Simulation summary

Q: What does ωB97M-V//r2SCAN+rVV10 give for the reaction N-H* + Ru(tmm)(CO)3 → N-Ru(CO)3(tmm·H)* (Ru(tmm)(CO)3 = tricarbonyl(trimethylenemethane)ruthenium) at a full inhibitor layer of butyltrihydroxysilane (bound by Si(nBu)(OH)3 + NH2* → SiC4H11O3* + NH3; 3.4 per nm²) on amorphous Si3N4 with 4.3×10¹⁴ cm⁻² NH2 and 4.3×10¹⁴ cm⁻² NH (1.16 nm² cell) (remark: not checked against measurements; from a constrained structure, not a true saddle; its edge-sharing tetrahedra may be unusually reactive; one patch of a glass that a learned potential made; the slab has a lower form)?
A: The energy of the transition state with respect to the separated reactants is 3.89 eV, the activation energy from the adsorbed state is 4.51 eV and the transition-state destabilization by the inhibitor (positive if raised), inhibited minus uninhibited surface at their respective best sites is 3.34 eV.

Q: What does optB88-vdW//r2SCAN+rVV10 give for the reaction [C5H7O2]* + AlMe2(OiPr) → Me* + [C5H7O2]AlMe(OiPr)* (AlMe2(OiPr) = isopropoxodimethylaluminium) at a full inhibitor layer of acetylacetone (enol) (bound by Hacac → C5H7O2* + ½ H2; 2.7 per nm²) on bare W(110) (1.48 nm² cell) (remark: not checked against measurements; from a constrained structure, not a true saddle)?
A: The energy of the transition state with respect to the separated reactants is 0.34 eV and the activation energy from the adsorbed state is 1.05 eV.

Task: estimate the r2SCAN+rVV10 result for the reaction aniline → NHPh* + H* (by N-H scission) on a-Al2O3 with 7.2 F/nm² (1.11 nm² cell) (remark: this method missed its lab check on barriers; one patch of a glass that a learned potential made; the slab has a lower form).
Answer: energy of the transition state with respect to the separated reactants -0.13 eV

Task: estimate the r2SCAN+rVV10 result for the reaction Ru(tmm)(CO)3 → Ru(tmm)(CO)2* + CO* (Ru(tmm)(CO)3 = tricarbonyl(trimethylenemethane)ruthenium) at a full inhibitor layer of trichloro(propyl)silane (bound by Si(nPr)Cl3 → SiC3H7Cl* + 2 Cl*; 1.3 per nm²) on clean Ru(0001) (1.57 nm² cell) (remark: not checked against measurements; a higher saddle may lie on the way; the inhibitors move aside, over an unknown barrier).
Answer: energy of the transition state with respect to the separated reactants -3.23 eV and transition-state destabilization by the inhibitor (positive if raised), inhibited minus uninhibited surface at their respective best sites 0.71 eV

Task: estimate the rev-vdW-DF2//r2SCAN+rVV10 result for the reaction Ru(PhEt)(Et-chd) → Ru(PhEt)* + Et-chd (Ru(PhEt)(Et-chd) = (1-ethyl-1,4-cyclohexadiene)(ethylbenzene)ruthenium) at a full inhibitor layer of (dimethylamino)trimethylsilane (bound by SiMe3(NMe2) + H* → SiC3H9* + C2H7N; 2.8 per nm²), less one molecule per cell, on amorphous SiO2 with 4.1 OH per nm² (1.45 nm² cell) (remark: not checked against measurements; from a constrained structure, not a true saddle; one patch of a glass that a learned potential made; the constraint may raise the top; the slab has a lower form; the top is only rough).
Answer: energy of the transition state with respect to the separated reactants 2.61 eV, activation energy from the adsorbed state 3.39 eV and transition-state destabilization by the inhibitor (positive if raised), inhibited minus uninhibited surface at their respective best sites 2.20 eV

Task: estimate the optB88-vdW//r2SCAN+rVV10 result for the reaction SiH2(NEt2)2 → SiH(NEt2)2* + H* (SiH2(NEt2)2 = bis(diethylamino)silane) at a full inhibitor layer of aniline (bound by aniline → C6H6N* + ½ H2; 2.6 per nm²) on clean Mo(110) (1.54 nm² cell) (remark: not checked against measurements).
Answer: energy of the transition state with respect to the separated reactants 0.88 eV and activation energy from the adsorbed state 1.80 eV

Task: estimate the r2SCAN+rVV10 result for the reaction Mo(cht)(CO)3 → MoC10H8O3* (in which its C bonds to the surface's N; Mo(cht)(CO)3 = tricarbonyl(cycloheptatriene)molybdenum) on bare TiN(100) slab (1.16 nm² cell) (remark: this method missed its lab check on barriers).
Answer: energy of the transition state with respect to the separated reactants -1.02 eV

Task: estimate the optB88-vdW//r2SCAN+rVV10 result for the reaction O-H* + HfCl4 → O-HfCl3* + HCl at a full inhibitor layer of trimethoxy(propyl)silane (bound by Si(nPr)(OMe)3 + H* → SiC5H13O2* + CH4O; 2.5 per nm²), less one molecule per cell, on amorphous HfO2 surface with an OH density of 6.7 nm⁻² (1.19 nm² cell) (remark: not checked against measurements; one patch of a glass that a learned potential made).
Answer: energy of the transition state with respect to the separated reactants -1.02 eV, activation energy from the adsorbed state 0.78 eV, transition-state destabilization by the inhibitor (positive if raised), inhibited minus uninhibited surface at their respective best sites 0.48 eV, reaction energy before product desorption, relative to the separated reactants -1.51 eV and reaction energy from the separated reactants to the separated products -1.04 eV